Simulation summary

At the DD-RSH-CAM level, H at an interstitial site in half-Heusler TmPtSb (remark: 4f levels left out) shows a (0/−) level relative to the valence band maximum of 0.01 eV and a (0/−) level's depth below the conduction band minimum of 0.61 eV. According to r2SCAN with spin–orbit coupling, MnFePt6 (space group P4/mmm) has a MCA constant of -1.04 MJ/m³ and a MCA energy of -0.39 meV per magnetic atom. According to r²SCAN, Nb<sub>2</sub>MoIr (space group P4/mmm) has an iridium electric field gradient (V<sub>zz</sub>) of 20.3 ×10²¹ V/m², an EFG asymmetry parameter η at the Ir site of 0.00, an unsigned quadrupole coupling constant (QCC) of Ir of 401 MHz and a highest zero-field quadrupole resonance frequency of the Ir nuclei of 200 MHz. According to r2SCAN+U, CaMn<sub>5</sub>O<sub>7</sub> (space group P2<sub>1</sub>/m) has a bulk-to-shear modulus ratio of 2.35, a longitudinal acoustic velocity of 6.45 km s⁻¹, a speed of sound (transverse waves) of 3.36 km s⁻¹, a mean acoustic wave velocity of 3.76 km s⁻¹, a θ<sub>D</sub> of 500 K and a minimum lattice contribution to the thermal conductivity of 1.5 W/m-K. According to r2SCAN+U, tavorite-type LiFe(SO<sub>4</sub>)F (temperature: 300 K) has a phononic part of the thermal conductivity for heat flow along the crystallographic a axis of 2.5 W/m-K, a LTC along the b-axis of 2.6 W/m-K and a LTC along the c-axis of 2.4 W/m-K. According to GW (G0W0 from r2SCAN), delafossite SmCuO<sub>2</sub> (remark: 4f levels left out) has a calculated band gap of 4.09 eV. At the HSE level, Li<sub>2</sub>NiAlO<sub>4</sub> (space group P2/m) shows a calculated minimum vertical gap between the valence and conduction bands of 2.45 eV. According to r²SCAN, Ca<sub>3</sub>Ir<sub>2</sub>Ga<sub>3</sub> (space group Pnma) has an iridium electric field gradient (V<sub>zz</sub>) of -13.0 ×10²¹ V/m², an EFG asymmetry parameter η at the Ir site of 0.55, an unsigned quadrupole coupling constant (QCC) of Ir of 256 MHz and a highest zero-field quadrupole resonance frequency of the Ir nuclei of 135 MHz. At the r2SCAN+rVV10 with HSE06 band edges level, monolayer PbI2 on TiSe2 (remark: this method failed a lab check: a barrier's change between two contacts, against spectra) shows an n-type Schottky barrier height of 1.101 eV. At the r2SCAN+rVV10 level, P42/mnm TaO2(100) on I4/mcm TiSb2(110) (remark: the work of separation and contact potential missed their lab checks) shows a work function of TaO<sub>2</sub> minus that of TiSb<sub>2</sub> of -0.08 eV. At the r²SCAN level, La<sub>3</sub>Pd<sub>8</sub>Au (space group R3m) shows a gold electric field gradient (V<sub>zz</sub>) of -5.38 ×10²¹ V/m², an EFG asymmetry parameter η at the Au site of 0.00, an unsigned quadrupole coupling constant (QCC) of Au of 71.2 MHz and a highest zero-field quadrupole resonance frequency of the Au nuclei of 35.6 MHz. According to r²SCAN, Ba<sub>2</sub>Pd<sub>3</sub>PtIn<sub>4</sub> (space group P-4m2) has an EFG asymmetry parameter η at the Ba site of 0.14, a platinum electric field gradient (V<sub>zz</sub>) of 20.0 ×10²¹ V/m² and an EFG asymmetry parameter η at the Pt site of 0.00. According to r²SCAN, CuSeO4 (space group P-1) has a r.m.s. amplitude of vibration of oxygen parallel to the a axis at 298 K of 0.122 Å, an rms displacement of O along the b axis at 298 K of 0.135 Å and an O c-axis RMS displacement at 298 K of 0.143 Å. According to r2SCAN with spin–orbit coupling, Zr<sub>2</sub>InC MAX phase (space group P6<sub>3</sub>/mmc) (remark: The undoped crystal's own electrons and holes change the coefficient by 10 μV/K or more up to 10²¹ per cm³ at 300 K, up to 10²¹ at 600 K and up to 10²¹ at 900 K, and the second set's often at heavier doping and lower temperature too. Those values hang on the overlap, and on giving electrons and holes the same relaxation time. r2SCAN can close a real gap. HSE06 gives these bands no gap) has a Seebeck coefficient S (undoped, DOS scattering, 600 K) of -5 μV K⁻¹. At the r²SCAN level, CaScAuZn (space group P4mm) shows a gold electric field gradient (V<sub>zz</sub>) of -14.1 ×10²¹ V/m², an EFG asymmetry parameter η at the Au site of 0.00, an unsigned quadrupole coupling constant (QCC) of Au of 187 MHz and a highest zero-field quadrupole resonance frequency of the Au nuclei of 93.5 MHz. According to r²SCAN, LaNiIO<sub>6</sub> (space group P312) has an O c-axis RMS displacement at 298 K of 0.094 Å and a u<sub>rms</sub> of O perpendicular to c at 298 K of 0.090 Å.